First-principles data

Cs₂SrZnBi₂ in P-4m2, tetragonal by GGA-PBEsol -> volume 40.5 Å³/atom
Pd₅AgS in P4/mmm, tetragonal by r²SCAN -> volume 15.5 Å³/atom
YScCu₂ in P4/mmm, tetragonal by GGA-PBEsol -> volume 18.3 Å³/atom
CsScC₂S₆ in R-3, rhombohedral by PET-OMat-S (machine-learned potential) -> volume 27.1 Å³/atom
AlB₂P₃ in P3m1, trigonal, pressure: 8 GPa by DFT-LDA -> volume 13.3 Å³/atom
Nb4Pt in Fmmm by r²SCAN -> volume 17.4 Å³/atom
ScRhPtPd in Pmmm, orthorhombic by r²SCAN+SOC -> volume 15.4 Å³/atom
BaIn₂ in Imma, orthorhombic by MACE-MPA-0 (machine-learned potential) -> volume 33.0 Å³/atom
Ni₈Li₃Cu in P-3m1, trigonal by PET-OMat-S (machine-learned potential) -> volume 11.0 Å³/atom
Sc2PdAu3 in P4mm by r²SCAN+SOC -> volume 17.8 Å³/atom
molybdenum monoarsenide (MoAs) in P-6m2, hexagonal, -2% axial strain in the [0001] direction by r²SCAN -> volume 16.1 Å³/atom
In₂GaAl₂P₅ in R3m, rhombohedral by GGA-PBEsol -> volume 22.3 Å³/atom